Calculated properties

According to DFT (r2SCAN), La3Ir2 intermetallic (R-3, #148) has a formation energy of -0.74 eV/atom.
At the DFT (r2SCAN) level, MgCu2Zn9 (I41/amd) shows a volume of 14.7 Å³/atom.